First-principles data

compound & space group & method & result \\
\hline
V3OF11 & P-1 & r2SCAN+U+rVV10 & 3d orbital population per V atom (occupied states) 2.7; mean energy of the filled vanadium 3d states measured from the valence band edge -4.19 eV; 2p orbital population per O atom (occupied states) 4.5; mean energy of the filled oxygen 2p states measured from the valence band edge -3.45 eV; 2p orbital population per F atom (occupied states) 5.5; mean energy of the filled fluorine 2p states measured from the valence band edge -3.87 eV \\
ScPd$_{6}$Tl & P4/mmm, No. 123 & r2SCAN meta-GGA & 6p orbital population per Tl atom (occupied states) 1.9; DOS-weighted average of E − E$_{F}$ over occupied Tl 6p states -3.56 eV \\